InCu$_{8}$ (1 1 0) in I4/mmm, 11.0 Å thin film | TM (remark: doubtful: it includes the strain energy of another functional's geometry) | surface energy per unit area 2.12 J m-2